Computed values

- ordered PtSe₀.₅S₁.₅, free-standing 2D crystal: PET-OMat-S (machine-learned potential) (remark: doubtful: the cell and its end members may not have kept one structure) ΔE_mix vs. isostructural 2D PtS₂ and 2D PtSe₂ 10.47 meV atom⁻¹